{"formula": "TiN(111) with a complete O monolayer at the would-be N positions and 1/3 ML of H bound to O", "case": "surface Ti atom (bonded to 3 O, and to 2 O of the adsorbate; 0.8 Å above the adsorbate-free surface's top heavy atom) beside reacted O3 (split into O (on Ti) and O2 (on Ti)), areal coverage of 1.08 per square nanometer", "xc": "PBEsol ΔSCF on r2SCAN+rVV10 geometries", "remark": "its lab check passed, but had no case like this; an idealized termination; other products may be lower", "core-level Ti 2p3/2 binding-energy shift (relative to the substrate's own line) [eV]": 1.12}
{"formula": "bare C54-TiSi2(001)", "case": "surface Ti atom (bonded to 7 Si, and to F of the adsorbate; level with the adsorbate-free surface's top heavy atom) beside intact adsorbed SiF4, coverage 0.64 per nm²", "xc": "PBEsol ΔSCF on r2SCAN+rVV10 geometries", "remark": "its lab check passed, but had no case like this; the thin slab distorts; the surface is metastable, as it has a lower form; a bond of the surface opens", "core-level Ti 2p3/2 binding-energy shift (relative to the substrate's own line) [eV]": 0.73}
{"formula": "chlorinated rutile TiO2(110), with 2.6 terminal Cl and 2.6 bridging Cl per nm²", "case": "surface Ti atom (bonded to 5 O; 2.7 Å below the surface's top heavy atom; one of 3 alike)", "xc": "HSE06 ΔSCF on r2SCAN+rVV10 geometries", "remark": "its lab check passed, but had no case like this; the substrate's Ti line converged slowly; less sure for a transition metal in a compound", "core-level Ti 2p3/2 binding-energy shift (relative to the substrate's own line) [eV]": -0.30}